Calculated properties

Compound; Theory; Remark; Result
one Rh atom on free-standing graphene with a six-atom hole (one ring) whose 6 rim atoms are replaced by O; rev-vdW-DF2 on r2SCAN+rVV10 geometries; not checked against measurements; E_b for penetration through the sheet, from the landing site 1.70 eV
single Ti atom on free-standing ML 1H-NbS2 with one empty S column; RPBE on rev-vdW-DF2 geometries; "not checked against measurements; a trap on the path costs more to leave"; E_b for penetration through the sheet, from the landing site 1.67 eV
Pd adatom on free-standing graphene with a 21.8° tilt grain boundary of pentagon-heptagon pairs; rev-vdW-DF2 on r2SCAN+rVV10 geometries; "not checked against measurements; assumes that the spin changes freely"; E_b for penetration through the sheet, from the landing site 6.39 eV
single K atom on free-standing monolayer 1H-TaS2 with a single Ta vacancy; rev-vdW-DF2; not checked against measurements; "E_b for penetration through the sheet, from the landing site 2.05 eV; activation energy for penetration of the sheet from its lowest-energy site 2.23 eV"
isolated Ir atom on suspended pristine bilayer SiO2 (hexagonal); RPBE on r2SCAN+rVV10 geometries; "not checked against measurements; the top is a crossing of two electronic states; a trap on the path costs more to leave; assumes that the spin changes freely"; E_b for penetration through the sheet, from the landing site 0.86 eV
one K atom on a free-standing 1H-WSe2 sheet missing one complete WSe_6 trigonal prism; HSE06+rVV10 on r2SCAN+rVV10 geometries; "not checked against measurements; the empty opening is metastable; leaving the opening costs more"; E_b for penetration through the sheet, from the landing site 0.75 eV
one Mo atom on free-standing pristine monolayer 1H-MoS2, at 6% biaxial tension; r2SCAN+rVV10; "not checked against measurements; may not be converged; a trap on the path costs more to leave; assumes that the spin changes freely"; E_b for penetration through the sheet, from the landing site 0.13 eV
single Sc atom on freestanding 1T-PtSe2 monolayer with one Se vacancy in the top Se layer; HSE06+rVV10 on r2SCAN+rVV10 geometries; "not checked against measurements; from below, a trap on the path costs more to leave; leaving the opening costs more"; "through-layer migration barrier for an atom landing on the upper face, relative to its landing site 1.25 eV; E_b(bottom→top) through the sheet, referenced to the landing site 0.15 eV"
single Li atom on Se-deficient freestanding monolayer GaSe, one Se atom removed from the top surface; HSE06+rVV10 on r2SCAN+rVV10 geometries; not checked against measurements; "through-layer migration barrier for an atom landing on the upper face, relative to its landing site 1.07 eV; E_b(bottom→top) through the sheet, referenced to the landing site 1.16 eV"
one Sr atom on defect-free freestanding single-layer 1H-MoSe2; HSE06+rVV10 on r2SCAN+rVV10 geometries; "not checked against measurements; assumes that the spin changes freely"; E_b for penetration through the sheet, from the landing site 4.81 eV
single Ir atom on a free-standing 1H-MoS2 sheet one layer thick, with one S vacancy on its upper face, stretched 6% biaxially; RPBE on r2SCAN+rVV10 geometries; not checked against measurements; "through-layer migration barrier for an atom landing on the upper face, relative to its landing site 1.53 eV; E_b(bottom→top) through the sheet, referenced to the landing site 0.87 eV"
Al single atom on pristine 1T-phase PtSe2 monolayer, free-standing; RPBE on r2SCAN+rVV10 geometries; "not checked against measurements; may not be converged; a trap on the path costs more to leave"; E_b for penetration through the sheet, from the landing site 0.13 eV
one Sr atom on free-standing monolayer h-BN with a four-atom hole (one N and its three neighbours) whose 6 rim atoms are replaced by O; r2SCAN+rVV10; "not checked against measurements; the atom falls into the opening, which then holds it; leaving the opening costs more"; E_b for penetration through the sheet, from the landing site 0.00 eV
isolated Au atom on unsupported graphene with a divacancy whose rim has 4 C sites occupied by N; r2SCAN+rVV10; "not checked against measurements; the atom falls into the opening, which then holds it; leaving the opening costs more"; E_b for penetration through the sheet, from the landing site 0.00 eV
single Al atom on free-standing ML 1H-MoTe2 with one empty Te column; RPBE on r2SCAN+rVV10 geometries; "not checked against measurements; may not be converged; a trap on the path costs more to leave; leaving the opening costs more"; E_b for penetration through the sheet, from the landing site 0.31 eV
single Li atom on free-standing ML 1H-WS2 with one empty S column; RPBE on r2SCAN+rVV10 geometries; "not checked against measurements; the path crosses beside the opening"; E_b for penetration through the sheet, from the landing site 5.08 eV